DFT results

- Sc6CoAg2 intermetallic (Amm2, no. 38), Y_Sc defect (site 2 of 4), substitution level 1/18: r²SCAN+rVV10 (remark: doubtful: the cells may differ in a second way, such as a distortion that only some of them made, so their differences needn't come from the stated change) substitution energy 0.14 eV
- HgZn3Se4 (P3m1), Ag substituting for Hg, 1 in 4: DFT-r2SCAN substitution energy 0.51 eV
- TaCo2 (Fd-3m), Cr substituting for Co, 1 in 16: TM (remark: doubtful: it includes the strain energy of another functional's geometry) substitution energy 0.22 eV
- hafnium cobalt germanide Hf3Co4Ge4 (C2/m, no. 12), W_Hf defect (6-fold site), substitution level 1/9: DFT-HSE06 substitution energy 2.83 eV
- zirconium titanium nitride Zr3TiN (R-3m, no. 166), Se_N defect, substitution level 1/7: DFT-HSE06 substitution energy 2.49 eV
- strontium tungstate (C2/c, no. 15), Sc_Sr defect, substitution level 1/4: MS-B86bl (remark: doubtful: it includes the strain energy of another functional's geometry) substitution energy 2.32 eV
- Ge7S2Se2Te3 (Cm), Sb substituting for Ge (site 6 of 7), 1 in 28: N12 (remark: doubtful: it includes the strain energy of another functional's geometry) substitution energy 0.75 eV
- PdAl2 (Fm-3m), Pb substituting for Al, 1 in 32: DFT (LDA) (remark: doubtful: it includes the strain energy of another functional's geometry) substitution energy 1.22 eV
- magnesium germanium phosphide (I-42d, no. 122), Cu_Mg defect, substitution level 1/10: r²SCAN+D3(BJ)-ATM substitution energy 1.85 eV
- Y2Au intermetallic (Pnma, no. 62), Cd_Au defect, substitution level 1/8: DFT-HSE06 (remark: doubtful: it includes the strain energy of another functional's geometry) substitution energy 1.36 eV
- rhombohedral tetraaluminium tricarbide (R-3m), Bi-on-Al substitution (site 1 of 2), 1 in 28: DFT-r2SCAN substitution energy 7.59 eV
- ScTiNi4Al2 intermetallic (P4/mmm, no. 123), W_Ti defect, substitution level 1/4: DFT-r2SCAN substitution energy 1.61 eV
- dicopper oxide (Pn-3m, no. 224), Pt_Cu defect, substitution level 1/16: PET-OMat-S (machine-learned potential) substitution energy 0.72 eV
- TiTaSn4 intermetallic (I4/mcm, no. 140), Zr_Ta defect, substitution level 1/4: r²SCAN+SOC substitution energy -0.61 eV
- Hg2 S3 Se3 Zn4 (P1, no. 1), Mg_Zn defect (site 2 of 4), substitution level 1/8: DFT-r2SCAN substitution energy -1.34 eV
- orthorhombic perovskite lanthanum gallate, Y_La defect, substitution level 1/8: r²SCAN+D3(BJ)-ATM (remark: doubtful: it includes the strain energy of another functional's geometry) substitution energy 0.17 eV
- Hg2Zn3S5 (Cm), Ga substituting for Zn (site 3 of 3), 1 in 9: DFT-PBEsol substitution energy 0.88 eV
- Mg2YAu intermetallic (F-43m, no. 216), Ca_Y defect, substitution level 1/8: DFT-HSE06 (remark: doubtful: it includes the strain energy of another functional's geometry) substitution energy 0.74 eV
- Zr7Te (Fm-3m), P substituting for Te, 1 in 4: r²SCAN+SOC (remark: doubtful: it includes the strain energy of another functional's geometry) substitution energy 0.18 eV
- Al1 In6 P1 Sb6 (P1, no. 1), Cd_In defect (site 3 of 3), substitution level 1/12: DFT (LDA) (remark: doubtful: it includes the strain energy of another functional's geometry) substitution energy 0.53 eV
- modified-fluorite ruthenium oxide, Br_O defect, substitution level 1/16: r²SCAN+rVV10 (remark: doubtful: it includes the strain energy of another functional's geometry) substitution energy 4.77 eV
- TaVW4Mo2 intermetallic (P-4m2, no. 115), Zr_Ta defect, substitution level 1/4: DFT-r2SCAN substitution energy 0.78 eV
- Cu2 Hf1 S2 Se1 (P-1, no. 2), Br_Se defect, substitution level 1/4: PET-OMAD-S (machine-learned potential) substitution energy 0.57 eV
- L10 VIr (P4/mmm), Ru substituting for V, 1 in 16: optB88-vdW (remark: doubtful: it includes the strain energy of another functional's geometry) substitution energy 0.49 eV